When a Ga atom (bonded to 5 O at 1.83 to 2.04 Å) in low-density a-InGaZnO4 (ρ = 5.24 g/cm³) (pristine, quenched model 3) is calculated with HSE06 on r²SCAN geometries (remark: such values missed their lab check; a learned potential made the glass), the C_Q(⁷¹Ga) is -26.4 MHz.